Within RPBE on r2SCAN geometries, a substitutional Ir impurity at the Pd site (Ir(Pd)) in hexagonal Pd2Si in P-62m (most favorable crystallographically distinct site) (remark: not checked against measurements) is found to have a solution energy of Ir relative to bulk Ir and bulk Pd of 0.24 eV. Within RPBE on r2SCAN geometries, Re on Ti's site in TiAl3 in I4/mmm (rich limits set by the pure elements or spontaneous vacancies, ignoring other compounds) (remark: not checked against measurements) is found to have a heat of solution of bulk rhenium at the Ti-rich limit of 0.58 eV and a heat of solution of bulk rhenium at the Al-rich limit of -0.98 eV. Cl trapped at a vacancy of Al in Ni2Al3 in P-3m1 (the lowest of the inequivalent Al sites, Cl next to 3 Al and 1 Ni, host Ni displaced off the lattice sites, including the vacancy's formation, Cl taken from HCl with release of H2, removed Al referred to the pure element) was studied in PBEsol on rescaled r2SCAN geometries (remark: not checked against measurements), where its solution energy E_sol excluding zero-point energy equals 3.33 eV and its energy of solution corrected for zero-point vibrations using r2SCAN frequencies equals 3.32 eV. a single interstitial Pt atom in a-Al2O3 (defect charge -1, EF at mid-gap, mean over cells (lowest-energy site in each)) was studied in r²SCAN (remark: not checked against measurements; a learned potential made the glass), where its E_sol (ref. bulk Pt) equals 3.93 eV and its solution energy with a gas-phase Pt atom as reference equals -1.74 eV. Within r2SCAN+rVV10 on rescaled r2SCAN geometries, the V_Si–C complex in orthorhombic Si2Ti in Cmcm (C in V_Si at the lowest-energy Si site, CN = 2 Si + 2 Ti, vacancy formation cost included, relative to diamond C and elemental Si) (remark: not checked against measurements) is found to have a solution energy E_sol excluding zero-point energy of 2.02 eV. A substitutional Fe impurity at the W site (Fe(W)) in tetragonal Si2W in I4/mmm (Δμi ≤ 0 and vacancy E_f ≥ 0 as the only bounds on the rich limits, no limits from other compounds) was studied in r²SCAN (remark: not checked against measurements; may not be converged with the cell's size), where its heat of solution of bulk iron at the W-rich limit equals 1.29 eV and its heat of solution of bulk iron at the Si-rich limit equals 0.35 eV. Within PBEsol on r2SCAN geometries, a substitutional W impurity at the Ir site (W(Ir)) in cubic AlIr in Pm-3m (remark: not checked against measurements; may not be converged with the cell's size) is found to have a solution energy of W relative to bulk W and bulk Ir of 2.01 eV. Within r²SCAN, an extra Hf atom in amorphous W4N (relaxed from the largest voids, mean over sites) (remark: not checked against measurements; a learned potential made the glass; the glass settled further at some sites) is found to have an E_sol (ref. bulk Hf) of -0.14 eV. Within r2SCAN+rVV10, one He atom in Si-rich a-SiN:H with 13 at.% H (Si52N56H16 model) (lowest-energy site in one cell, centered 2.74 Å from the nearest atom of the pristine glass, shortest contact He–H 2.75 Å) (remark: not checked against measurements; the glass is a bond-switching model) is found to have an incorporation energy relative to the isolated gas species (negative if bound) of -0.04 eV and a vibrational zero-point contribution to the solution energy E_sol of 0.02 eV. Within r2SCAN+rVV10 on r2SCAN geometries, an extra W atom in amorphous SiO2 (charge 0, mean over cells' lowest sites) (remark: not checked against measurements; a learned potential made the glass) is found to have an E_sol (ref. bulk W) of 5.69 eV and a solution energy with a gas-phase W atom as reference of -2.67 eV. A substitutional Fe impurity at the Nb site (Fe(Nb)) in hexagonal NbSi2 in P6222 (Δμi ≤ 0 and vacancy E_f ≥ 0 as the only bounds on the rich limits, no limits from other compounds) was studied in optB86b-vdW on r2SCAN geometries (remark: not checked against measurements), where its heat of solution of bulk iron at the Nb-rich limit equals 1.84 eV and its heat of solution of bulk iron at the Si-rich limit equals 0.25 eV. Within RPBE on r2SCAN geometries, a substitutional Nb impurity at the Si site (Nb(Si)) in orthorhombic NiSi in Pnma (remark: not checked against measurements) is found to have a solution energy of Nb relative to bulk Nb and bulk Si of 1.74 eV. Within r²SCAN, interstitial Rh in Ta2N in P-31m (remark: not checked against measurements; a lower, disordered structure isn't counted) is found to have a dissolution energy of Rh, referenced to bulk Rh of 5.53 eV. A substitutional Sc impurity at the vanadium site (Sc(V)) in hexagonal NV in P-6m2 (Δμi ≤ 0 and vacancy E_f ≥ 0 as the only bounds on the rich limits, no limits from other compounds) was studied in PBEsol on r2SCAN geometries (remark: not checked against measurements), where its heat of solution of bulk scandium at the V-rich limit equals 1.21 eV and its heat of solution of bulk scandium at the N-rich limit equals -1.55 eV. One Kr atom in non-crystalline SnO2 (lowest-energy site in one cell, centered 1.86 Å from the nearest atom of the pristine glass, shortest contact Kr–O 2.63 Å) was studied in r2SCAN+rVV10 (remark: not checked against measurements; a learned potential made the glass), where its incorporation energy relative to the isolated gas species (negative if bound) equals 3.06 eV and its vibrational zero-point contribution to the solution energy E_sol equals 0.03 eV. Interstitial Ag (Ag(i)) in hexagonal MoP in P-6m2 was studied in optB86b-vdW on r2SCAN geometries (remark: not checked against measurements), where its dissolution energy of Ag, referenced to bulk Ag equals 7.26 eV. Within r²SCAN, a single interstitial Li atom in a-GeSe (defect charge +1, EF at mid-gap, mean over cells (lowest-energy site in each)) (remark: not checked against measurements; a learned potential made the glass) is found to have an E_sol (ref. bulk Li) of -1.75 eV and a solution energy with a gas-phase Li atom as reference of -3.33 eV. Within r2SCAN+rVV10 on rescaled r2SCAN geometries, the V_C–B complex in trigonal CTa2 in P-3m1 (relative to the defect-free crystal, B adjacent to 6 Ta, B2H6 as B source and H2 as by-product, pure C as reservoir for the removed C) (remark: not checked against measurements) is found to have a solution energy E_sol excluding zero-point energy of 0.64 eV and an energy of solution corrected for zero-point vibrations using r2SCAN frequencies of 0.33 eV. A substitutional Mn impurity at the Mo site (Mn(Mo)) in cubic AlMo3 in Pm-3n was studied in optB86b-vdW on r2SCAN geometries (remark: not checked against measurements), where its solution energy of Mn relative to bulk Mn and bulk Mo equals 0.58 eV. Interstitial Sn (Sn(i)) in hexagonal NTa in P-62m was studied in PBEsol on r2SCAN geometries (remark: not checked against measurements; may not be converged with the cell's size; it pushes an atom of N off its site), where its dissolution energy of Sn, referenced to bulk Sn equals 11.24 eV. Within r²SCAN, an extra Au atom in OSG (SiCOH) in which one quarter of the bridges are CH2 (defect charge -1, EF at mid-gap, mean over cells (lowest-energy site in each)) (remark: not checked against measurements; the glass is a bond-switching model) is found to have an E_sol (ref. bulk Au) of 2.47 eV and a solution energy with a gas-phase Au atom as reference of -0.96 eV. Within RPBE on r2SCAN geometries, a substitutional Sc impurity at the Nb site (Sc(Nb)) in trigonal NNb2 in P-31m (Δμi ≤ 0 and vacancy E_f ≥ 0 as the only bounds on the rich limits, no limits from other compounds) (remark: not checked against measurements) is found to have a heat of solution of bulk scandium at the Nb-rich limit of -0.59 eV and a heat of solution of bulk scandium at the N-rich limit of -1.80 eV. Within PBEsol on r2SCAN geometries, In on Al's site in Ti2AlN in P63/mmc (remark: not checked against measurements) is found to have a solution energy of In relative to bulk In and bulk Al of 0.35 eV. Within RPBE on r2SCAN geometries, a substitutional Pd impurity at the C site (Pd(C)) in trigonal CW2 in P-31m (most favorable crystallographically distinct site) (remark: not checked against measurements) is found to have a dissolution energy of Pd with bulk Pd and diamond as reference states of 4.88 eV. The V_Si–P complex in cubic CoSi2 in Fm-3m (P coordinated by 4 Co and 6 Si, vacancy formation energy included, P referenced to P2 gas and removed Si to elemental Si) was studied in r²SCAN (remark: not checked against measurements), where its solution energy E_sol excluding zero-point energy equals -0.95 eV and its zero-point-corrected energy of solution ΔE_sol equals -0.92 eV. Zn on Ni's site in Ni3Si in Pm-3m was studied in optB86b-vdW on r2SCAN geometries (remark: not checked against measurements), where its solution energy of Zn relative to bulk Zn and bulk Ni equals 0.36 eV. Cd on C's site in TaC in Fm-3m (rich limits set by the pure elements or spontaneous vacancies, ignoring other compounds) was studied in PBEsol on r2SCAN geometries (remark: not checked against measurements), where its heat of solution of bulk cadmium at the Ta-rich limit equals 6.77 eV and its heat of solution of bulk cadmium at the C-rich limit equals 7.20 eV. Within HSE06 on r2SCAN geometries, a single interstitial Rh atom in a-HfAl2O5 (defect charge +3, EF at mid-gap, mean over cells (lowest-energy site in each)) (remark: not checked against measurements; a learned potential made the glass; the glass settled further in some cells) is found to have a solution energy with a gas-phase Rh atom as reference of -1.12 eV. Within PBEsol on r2SCAN geometries, a substitutional Re impurity at the Ti site (Re(Ti)) in cubic CTi in Fm-3m (Δμi ≤ 0 and vacancy E_f ≥ 0 as the only bounds on the rich limits, no limits from other compounds) (remark: not checked against measurements) is found to have a heat of solution of bulk rhenium at the Ti-rich limit of 0.54 eV and a heat of solution of bulk rhenium at the C-rich limit of -0.13 eV. A substitutional Ge impurity at the N site (Ge(N)) in cubic HfN in Fm-3m was studied in optB86b-vdW on r2SCAN geometries (remark: not checked against measurements), where its heat of solution of germanium (references: bulk Ge, N2) equals 6.34 eV. Within HSE06 on r2SCAN geometries, a single interstitial Ti atom in a-HfSiO4 (defect charge +3, EF at mid-gap, mean over cells (lowest-energy site in each)) (remark: not checked against measurements; a learned potential made the glass) is found to have a solution energy with a gas-phase Ti atom as reference of -6.89 eV. Within PBEsol on r2SCAN geometries, an interstitial Co atom in organosilicate glass (SiCOH) with one methyl per three Si atoms (defect charge 0, energetically preferred site of each cell, arithmetic mean over cells) (remark: not checked against measurements; the glass is a bond-switching model) is found to have an E_sol (ref. bulk Co) of 4.47 eV and a solution energy with a gas-phase Co atom as reference of -1.35 eV.